DFT results

Within r2SCAN with HSE06's shift, amorphous S-Te-Si (29 at.% Te and 12 at.% Si, balance S) (remark: a learned potential made the glass) is found to have an index of refraction at 1550 nm of 2.958.

amorphous Ge-S-Te (33 at.% S and 20 at.% Te, balance Ge) was studied in r2SCAN with HSE06's shift (remark: a learned potential made the glass), where its index of refraction at 1550 nm equals 3.718.

amorphous Se-Ge-Sb-Te (25 at.% Ge, 24 at.% Sb and 23 at.% Te, balance Se) was studied in r2SCAN with HSE06's shift (remark: a learned potential made the glass), where its index of refraction at 1550 nm equals 4.319.

amorphous Sb40S30Se30 was studied in r2SCAN with HSE06's shift (remark: a learned potential made the glass), where its index of refraction at 1550 nm equals 3.038.

amorphous Sb23Ge14Te56Se7 was studied in r2SCAN with HSE06's shift (remark: a learned potential made the glass), where its index of refraction at 1550 nm equals 4.633.

amorphous Ge-Se-Ga (36 at.% Se and 20 at.% Ga, balance Ge) was studied in r2SCAN with HSE06's shift (remark: a learned potential made the glass), where its index of refraction at 1550 nm equals 4.036.

Within r2SCAN with HSE06's shift, amorphous Se-Ge-Sb-In (27 at.% Ge, 23 at.% Sb and 20 at.% In, balance Se) (remark: a learned potential made the glass) is found to have an index of refraction at 1550 nm of 4.893.

amorphous Ge34Sb9Te36S21 was studied in r2SCAN with HSE06's shift (remark: a learned potential made the glass), where its index of refraction at 1550 nm equals 4.003.

Within r2SCAN with HSE06's shift, amorphous Te-Ge-Se (16 at.% Ge and 12 at.% Se, balance Te) (remark: a learned potential made the glass) is found to have an index of refraction at 1550 nm of 4.187.

amorphous Te-Ge (19 at.% Ge, balance Te) was studied in r2SCAN with HSE06's shift (remark: a learned potential made the glass), where its index of refraction at 1550 nm equals 4.640.

amorphous Sb58Se42 was studied in r2SCAN with HSE06's shift (remark: a learned potential made the glass), where its index of refraction at 1550 nm equals 4.739.

Within r2SCAN with HSE06's shift, amorphous Te-Se-As-Ge (25 at.% Se, 24 at.% As and 21 at.% Ge, balance Te) (remark: a learned potential made the glass) is found to have an index of refraction at 1550 nm of 3.645.

amorphous Se-Te-Ge (18 at.% Te and 13 at.% Ge, balance Se) was studied in r2SCAN with HSE06's shift (remark: a learned potential made the glass), where its index of refraction at 1550 nm equals 2.957.

Within r2SCAN with HSE06's shift, amorphous Sb49Ge19S32 (remark: a learned potential made the glass) is found to have an index of refraction at 1550 nm of 4.620.

Within r2SCAN with HSE06's shift, amorphous Ge24Se76 (remark: a learned potential made the glass) is found to have an index of refraction at 1550 nm of 2.428.

Within r2SCAN with HSE06's shift, amorphous As-S-Se (28 at.% S and 25 at.% Se, balance As) (remark: a learned potential made the glass) is found to have an index of refraction at 1550 nm of 2.754.

Within r2SCAN with HSE06's shift, amorphous Ge41As28S31 (remark: a learned potential made the glass) is found to have an index of refraction at 1550 nm of 3.926.

amorphous Te-Se-Si-In (23 at.% Se, 22 at.% Si and 13 at.% In, balance Te) was studied in r2SCAN with HSE06's shift (remark: a learned potential made the glass), where its index of refraction at 1550 nm equals 2.717.

amorphous Ge₂Se₂S was studied in r2SCAN with HSE06's shift (remark: a learned potential made the glass), where its index of refraction at 1550 nm equals 2.692.

Within r2SCAN with HSE06's shift, amorphous SbTe (remark: a learned potential made the glass) is found to have an index of refraction at 1550 nm of 5.247.

Within r2SCAN with HSE06's shift, amorphous Te-Ge-As (31 at.% Ge and 15 at.% As, balance Te) (remark: a learned potential made the glass) is found to have an index of refraction at 1550 nm of 4.395.

amorphous Se-Si-Te-Sb (19 at.% Si, 15 at.% Te and 12 at.% Sb, balance Se) was studied in r2SCAN with HSE06's shift (remark: a learned potential made the glass), where its index of refraction at 1550 nm equals 2.620.

amorphous Se-Ag-Si (24 at.% Ag and 21 at.% Si, balance Se) was studied in r2SCAN with HSE06's shift (remark: a learned potential made the glass), where its index of refraction at 1550 nm equals 2.547.

Within r2SCAN with HSE06's shift, amorphous Ge-Te-As-Sb (35 at.% Te, 15 at.% As and 13 at.% Sb, balance Ge) (remark: a learned potential made the glass) is found to have an index of refraction at 1550 nm of 4.818.

Within r2SCAN with HSE06's shift, amorphous Se-In (16 at.% In, balance Se) (remark: a learned potential made the glass) is found to have an index of refraction at 1550 nm of 2.896.

Within r2SCAN with HSE06's shift, amorphous Ge-Te-As-P (31 at.% Te, 20 at.% As and 9 at.% P, balance Ge) (remark: a learned potential made the glass) is found to have an index of refraction at 1550 nm of 4.649.

Within r2SCAN with HSE06's shift, amorphous Te-Sb-As (27 at.% Sb and 18 at.% As, balance Te) (remark: a learned potential made the glass) is found to have an index of refraction at 1550 nm of 4.836.

Within r2SCAN with HSE06's shift, amorphous Se-As-Ge (34 at.% As and 15 at.% Ge, balance Se) (remark: a learned potential made the glass) is found to have an index of refraction at 1550 nm of 2.834.

amorphous Si23Te51Se26 was studied in r2SCAN with HSE06's shift (remark: a learned potential made the glass), where its index of refraction at 1550 nm equals 2.939.

Within r2SCAN with HSE06's shift, amorphous Ge-S-Sb (36 at.% S and 20 at.% Sb, balance Ge) (remark: a learned potential made the glass) is found to have an index of refraction at 1550 nm of 4.100.

amorphous Te-Ge-Ag (30 at.% Ge and 19 at.% Ag, balance Te) was studied in r2SCAN with HSE06's shift (remark: a learned potential made the glass), where its index of refraction at 1550 nm equals 4.671.

Within r2SCAN with HSE06's shift, amorphous Sb38Te62 (remark: a learned potential made the glass) is found to have an index of refraction at 1550 nm of 5.216.